Computed values

hafnium zirconium nitride (Hf3ZrN) in No. 221, neutral zirconium vacancy defect, supercell size: 35 atoms, reference: pure elements
functional: DFT (PBEsol)
formation energy: 2.80 eV

La2CN3Cl in No. 65, neutral lanthanum vacancy defect (6-fold site), supercell size: 28 atoms, reference: pure elements
functional: DFT (PBEsol)
formation energy: 6.55 eV

HfPt6Cu in P4/mmm, neutral Cu-on-Pt antisite (next to 4 Hf and 8 Pt), 32-atom cell, from the pure elements
functional: r²SCAN+SOC
formation energy: 0.50 eV

CaTlTeI in R3m, neutral I interstitial, 28-atom cell, from the pure elements
functional: DFT-LDA
remark: doubtful: it includes the strain energy of another functional's geometry
formation energy: 0.13 eV

BaAu2GaSi in P4/nmm, neutral Ba vacancy, 30-atom cell, from the pure elements
functional: OFR2
remark: doubtful: it includes the strain energy of another functional's geometry
formation energy: 3.73 eV

Hf2FeIr2CuGa2 in No. 115, neutral gallium-on-copper antisite, supercell size: 32 atoms, reference: pure elements
functional: PET-OMat-S (machine-learned potential)
formation energy: 0.53 eV

Mg2LaAg intermetallic in No. 216, neutral magnesium vacancy defect (next to 4 Ag and 4 Mg), supercell size: 64 atoms, reference: pure elements
functional: DFT (PBEsol)
formation energy: 1.58 eV

Y3Zn2Al7 intermetallic in No. 166, neutral yttrium vacancy defect (20-fold site), supercell size: 48 atoms, reference: pure elements
functional: r2SCAN meta-GGA
formation energy: 2.70 eV

lanthanum indium silicide (La2InSi2) in No. 127, neutral lanthanum-on-indium antisite, supercell size: 30 atoms, reference: pure elements
functional: AM05
remark: doubtful: it includes the strain energy of another functional's geometry
formation energy: 0.14 eV

hafnium zirconium molybdenum nitride (Hf2Zr3MoN6) in No. 157, neutral molybdenum-on-hafnium antisite, supercell size: 36 atoms, reference: pure elements
functional: WC
remark: doubtful: it includes the strain energy of another functional's geometry
formation energy: 3.41 eV

AgNCO in Cmcm, neutral N vacancy, 32-atom cell, from the pure elements
functional: r²SCAN+D3(BJ)
formation energy: -0.80 eV

indium gallium aluminum nitride (InGa3Al3N7) in No. 160, neutral aluminum vacancy defect (site 1 of 3), supercell size: 42 atoms, reference: pure elements
functional: r2SCAN meta-GGA
formation energy: 8.94 eV

MoPt2SiGe2 in No. 26, neutral germanium vacancy defect (next to 2 Ge, 1 Mo and 5 Pt), supercell size: 24 atoms, reference: pure elements
functional: r2SCAN meta-GGA
formation energy: 2.06 eV

lithium calcium gallium fluoride (LiCaGaF6) in No. 149, neutral interstitial fluorine, supercell size: 27 atoms, reference: pure elements
functional: DFT (PBEsol)
formation energy: 0.91 eV

Sr3Ga3Al2 in P21/m, neutral Ga-on-Al antisite, 32-atom cell, from the pure elements
functional: r2SCAN meta-GGA
formation energy: -0.31 eV

lanthanum rhodium phosphide (LaRh2P2) in No. 154, neutral phosphorus-on-rhodium antisite (site 2 of 2), supercell size: 30 atoms, reference: pure elements
functional: HSE06 hybrid DFT
remark: doubtful: it includes the strain energy of another functional's geometry
formation energy: 2.88 eV

Cd6S4SeTe in No. 146, neutral cadmium vacancy defect (next to 4 S), supercell size: 24 atoms, reference: pure elements
functional: AM05
remark: doubtful: it includes the strain energy of another functional's geometry
formation energy: 3.69 eV

Sr2IrZn7 intermetallic in No. 115, neutral strontium vacancy defect, supercell size: 30 atoms, reference: pure elements
functional: r2SCAN meta-GGA
formation energy: 3.18 eV

Ti3Mo2Cu intermetallic in No. 123, neutral copper-on-molybdenum antisite, supercell size: 24 atoms, reference: pure elements
functional: BLYP
remark: doubtful: it includes the strain energy of another functional's geometry
formation energy: -0.25 eV

ilmenite cadmium metastannate in No. 148, neutral cadmium vacancy defect, supercell size: 40 atoms, reference: pure elements
functional: r²SCAN+D3(BJ)
formation energy: 6.73 eV

Sr4FeSbO8 in Cmmm, neutral O vacancy (next to 1 Fe), 28-atom cell, from the pure elements
functional: r²SCAN+rVV10
remark: not the ground state
formation energy: 5.17 eV

magnesium cadmium zinc oxide (Mg4CdZnO6) in No. 12, neutral cadmium-on-zinc antisite, supercell size: 48 atoms, reference: pure elements
functional: r2SCAN meta-GGA
formation energy: 0.78 eV

In4Ga2Se5S in No. 156, neutral sulfur-on-selenium antisite (site 2 of 5), supercell size: 36 atoms, reference: pure elements
functional: MS1
remark: doubtful: it includes the strain energy of another functional's geometry
formation energy: -0.15 eV

lithium tin bismuth selenide (LiSn2BiSe4) in No. 10, neutral bismuth-on-lithium antisite, supercell size: 32 atoms, reference: pure elements
functional: rev-vdW-DF2
remark: doubtful: it includes the strain energy of another functional's geometry
formation energy: 2.43 eV